First-principles data

compound & space group & case & method & remark & result \\
\hline
O5 Te1 W1 & P2$_{1}$, No. 4 & - & r2SCAN+rVV10 & - & calculated density 6.44 g/cm³; energy above the convex hull of competing phases 108 meV per atom; cohesive energy 5.30 eV/atom \\
B1 Bi18 C1 In4 Zr30(10$\bar{1}$2) surface & P31m, No. 157 & - & r2SCAN meta-GGA & - & surface energy σ 1.16 J/m2 \\
Cu1 In1 Mo2 O8 & C2/m, No. 12 & - & r2SCAN meta-GGA & - & calculated band gap 2.39 eV \\
K2Cu6P5 & I4/mmm & - & r2SCAN meta-GGA & - & calculated density 4.38 g/cm³; cohesive energy 3.44 eV/atom; D(E$_{F}$) 0.489 per eV per atom \\
Ni2 Pt1 & P4/mmm, No. 123 & - & r2SCAN meta-GGA & - & mean atomic volume 12.3 Å^3/atom \\
beta-BaZn$_{2}$P$_{2}$ & - & - & r2SCAN meta-GGA & - & calculated density 5.15 g/cm³; energy above the convex hull of competing phases 25 meV per atom; cohesive energy 3.17 eV/atom \\
Co1 Cs1 Ga1 O6 Ru1 & C222$_{1}$, No. 20 & - & HSE06 hybrid DFT & - & calculated band gap 2.52 eV \\
Rh2BiSb & Pmn21 & (101) surface & r2SCAN meta-GGA & on the Bi side of (101), nearest to Rh & dissociative adsorption barrier of gas-phase H$_{2}$ (r2SCAN) 0.08 eV \\
Li2Be7Nb2O11 & R3m & - & r2SCAN meta-GGA & - & calculated band gap 2.07 eV \\
FePd3Cd & Cmmm & - & r2SCAN meta-GGA & - & mean atomic volume 15.3 Å^3/atom \\
Mg3 Se1 Te2 & Cmc2$_{1}$, No. 36 & - & r2SCAN+rVV10 & - & total magnetic moment per atom 0.00 μB/atom \\
Ag2 O2 S1 & P2$_{1}$3, No. 198 & element: Ag, temperature: 600, vacancies: 0 & PET-MAD corrected by r2SCAN, by classical dynamics & from simulated cells that differ widely & base-10 logarithm of the tracer self-diffusion coefficient of silver at 600 K with no defects introduced (value or upper bound) -6.13 log₁₀ of cm²/s; log₁₀ σ_Ag (ionic, 600 K, perfect crystal, MD with DFT-corrected potential, value or upper limit) -1.08 S/cm \\